DFT results

crystal	space group	case	functional	remark	result
CoIrNb$_{2}$	Pmn2$_{1}$	biaxially strained by -4.5% in the (010) plane, cell otherwise fixed	r2SCAN	-	average DOS within approximately ±0.2 eV of the Fermi level 0.547 states/eV per atom; strain energy 123.2 meV per atom; average in-plane normal stress (+ tensile, − compressive) -31.28 GPa
Zr2Ir2Cu	C2/c	on the lattice of Zr2Co2Cu	r2SCAN+rVV10	-	average DOS within approximately ±0.2 eV of the Fermi level 0.717 states/eV per atom
ordered Mo$_{2.5}$W$_{0.5}$Ru$_{2}$	P4/mmm	-	LDA	-	average DOS within approximately ±0.2 eV of the Fermi level 1.291 states/eV per atom
Cr3Pd	Pm-3n	-	r2SCAN	-	average DOS within approximately ±0.2 eV of the Fermi level 1.342 states/eV per atom
Au$_{2}$CaSn$_{7}$	I4/mmm	+2.25% strain along the [001] axis, no transverse cell relaxation	MS0	-	average DOS within approximately ±0.2 eV of the Fermi level 0.411 states/eV per atom
AuNi$_{2}$Sn	F$\bar{4}$3m	in the Ni$_{2}$CuSn lattice	PBEsol	-	average DOS within approximately ±0.2 eV of the Fermi level 0.490 states/eV per atom; Fermi-surface average of v$_{F}$ 7.010 10⁵ m/s; largest single-site spin moment (m$_{max}$) 0.000 μB
Ni$_{2}$Y$_{2}$Zn	Immm	-	r2SCAN	-	average DOS within approximately ±0.2 eV of the Fermi level 0.629 states/eV per atom
Cd2PbS3	I4/mmm	on the lattice of Cd2HgS3	PBEsol	-	average DOS within approximately ±0.2 eV of the Fermi level 0.104 states/eV per atom
BaZrPd2Sb2	P-3m1	+3% biaxial strain in the (0001) plane, other dimensions held	MS-PBEl	-	average DOS within approximately ±0.2 eV of the Fermi level 0.547 states/eV per atom; strain energy 27.03 meV per atom; average in-plane normal stress (+ tensile, − compressive) 5.420 GPa
Ta2AlC MAX phase	P63/mmc	at 15 GPa	optB88-vdW	-	average DOS within approximately ±0.2 eV of the Fermi level 0.305 states/eV per atom
As$_{4}$BIn$_{3}$	R$\bar{3}$m	under 6 GPa pressure	SOGGA	-	average DOS within approximately ±0.2 eV of the Fermi level 0.401 states/eV per atom
FeIr$_{2}$PdTi$_{2}$Tl$_{2}$	P$\bar{4}$m2	-	PBEsol+SOC	-	average DOS within approximately ±0.2 eV of the Fermi level 0.467 states/eV per atom
GaLaNi$_{2}$	P6$_{3}$/mmc	-	r2SCAN	-	average DOS within approximately ±0.2 eV of the Fermi level 0.687 states/eV per atom; G$_{VRH}$ 34.33 GPa; polycrystalline Young's modulus (Hill) 91.60 GPa; elastic constant C$_{11}$ 172.2 GPa; elastic constant C$_{12}$ 73.54 GPa; elastic constant C$_{13}$ 56.93 GPa
molybdenum monocarbide	F$\bar{4}$3m	-	PBEsol	-	average DOS within approximately ±0.2 eV of the Fermi level 0.600 states/eV per atom; Fermi-surface average of v$_{F}$ 3.749 10⁵ m/s; total energy with respect to the WC structure type 683.2 meV per atom
GaGeSiY	P4/mmm	-	HSE06	doubtful: the k-mesh, or the interpolation on it, may be too coarse	average DOS within approximately ±0.2 eV of the Fermi level 0.388 states/eV per atom
Co$_{2}$Hf$_{3}$Ni$_{3}$	P$\bar{6}$2m	-	MS-B86bl	-	average DOS within approximately ±0.2 eV of the Fermi level 0.678 states/eV per atom
FeHfNiSi$_{2}$	Cccm	-	LDA	-	average DOS within approximately ±0.2 eV of the Fermi level 0.558 states/eV per atom
orthorhombic nickel monogermanide	Pnma	(001) plane strained biaxially by +2%	WC	-	average DOS within approximately ±0.2 eV of the Fermi level 0.284 states/eV per atom
Pt$_{4}$S	P$\bar{4}$2$_{1}$c	under 2.5 GPa pressure	rMS-RPBEl	-	average DOS within approximately ±0.2 eV of the Fermi level 0.485 states/eV per atom
AgZn	Fd$\bar{3}$m	-	LDA	-	average DOS within approximately ±0.2 eV of the Fermi level 0.279 states/eV per atom
HfPd4Al3	R-3m	-1% biaxial strain in the (0001) plane	WC	-	average DOS within approximately ±0.2 eV of the Fermi level 0.494 states/eV per atom
NbSi$_{2}$Zr$_{2}$	P4/mbm	uniaxial strain ε = -3.6% along [110]	WC	-	average DOS within approximately ±0.2 eV of the Fermi level 0.429 states/eV per atom
InSc$_{2}$Te	P6$_{3}$/mmc	in the Sc$_{2}$InSe lattice	sX-LDA	-	average DOS within approximately ±0.2 eV of the Fermi level 0.498 states/eV per atom
USn3	Pm-3m	-	rVV10	not the ground state	average DOS within approximately ±0.2 eV of the Fermi level 1.814 states/eV per atom; Fermi-surface average of v$_{F}$ 2.307 10⁵ m/s
AlCuPt	Imma	under 5 GPa pressure	r2SCAN	-	average DOS within approximately ±0.2 eV of the Fermi level 0.358 states/eV per atom
InMn$_{2}$Rh$_{3}$	P4/mmm	-	LAK	-	average DOS within approximately ±0.2 eV of the Fermi level 0.612 states/eV per atom; spin polarization near E$_{F}$ 51.18 %; largest single-site spin moment (m$_{max}$) 3.897 μB
S$_{4}$Sb$_{3}$	R$\bar{3}$m	-	r2SCAN+D3(BJ)	-	average DOS within approximately ±0.2 eV of the Fermi level 0.365 states/eV per atom
CuInSn	F-43m	-	r2SCAN	-	average DOS within approximately ±0.2 eV of the Fermi level 0.340 states/eV per atom; Fermi-surface average of v$_{F}$ 11.90 10⁵ m/s
Ti6In2N	P-3m1	at 4.5 GPa	vdW-DF-C09	-	average DOS within approximately ±0.2 eV of the Fermi level 1.175 states/eV per atom
As$_{2}$CuMnY	I$\bar{4}$m2	in the YMnCuP$_{2}$ lattice	MS1	-	average DOS within approximately ±0.2 eV of the Fermi level 0.321 states/eV per atom; spin polarization near E$_{F}$ -21.13 %; largest single-site spin moment (m$_{max}$) 1.796 μB
AgNi$_{4}$SbSn$_{2}$	I4/mmm	-	r2SCAN+rVV10	-	average DOS within approximately ±0.2 eV of the Fermi level 0.630 states/eV per atom
GePd$_{3}$Si$_{2}$Ti$_{3}$	P$\bar{6}$	-	LDA (VWN)	-	average DOS within approximately ±0.2 eV of the Fermi level 0.564 states/eV per atom